DFT results

With r²SCAN, we obtain for the (10-11) surface of CaP (P-62m) (ending in half a plane of Ca over CaP, from the bulk band edges) an ionization energy of 2.74 eV. With HSE, we obtain for the (001) surface plane of TbRhO3 (Pnma, orthorhombic) (top layer 2 O, then O, from the bulk band edges) (remark: 4f levels left out) an ionization energy of 5.84 eV. With HSE, we obtain for the (110) surface of Cd2OSe (I-42d) (ending in Cd over OSe, from the bulk band edges) an ionization energy of 6.12 eV. With HSE, we obtain for the (101) surface plane of Ti2Ni2GaSb (I-42d, tetragonal) (top layer Ni, then TiSb, Ni and TiGa, from the bulk band edges) an ionization energy of 4.49 eV. Calculations on the (100) surface plane of Ag2HgSiTe2Se2 (C2, monoclinic) (top layer Ag, then Te, from the bulk band edges) with r²SCAN+rVV10 yield an ionization energy of 4.95 eV. Calculations on the (10-11) surface plane of CaMg3(CO3)4 (R32, rhombohedral) (top layer O, then O and C, from the bulk band edges) with r²SCAN yield an ionization energy of 7.03 eV. Calculations on the (0001) surface of β-As2Te3 (R-3m) (ending in Te over As, from the bulk band edges) with HSE yield an ionization energy of 4.87 eV. With HSE, we obtain for the (010) surface plane of Ca2ZrS4 (Pbam, orthorhombic) (top layer S, then Zr, from the bulk band edges) an ionization energy of 6.56 eV.